First-principles data

| formula | space group | method | remark | result |
|---|---|---|---|---|
| MgCdZnS3 | P63mc | DFT-r2SCAN | without LO-TO splitting | highest optical phonon frequency at Γ 400 cm^-1 |
| trigonal ScAlWO6 | P312, No. 149 | DFT-r2SCAN | - | calculated bandgap 3.2 eV |